Cl at the Σ13 symmetric tilt grain boundary of hcp Ru with boundary plane (314̄0) and tilt axis [0001] (most energetically favourable site, 1 impurity atom per 0.83 nm²) was studied in r2SCAN, where its r_min(Cl–Ru) measured from the solute equals 2.30 Å, its net Bader charge of the Cl solute equals -0.50 e, its Hirshfeld-projected local moment on the Cl impurity atom equals 0.00 Bohr magnetons and its Voronoi cell volume of the Cl solute equals 16.0 Å3.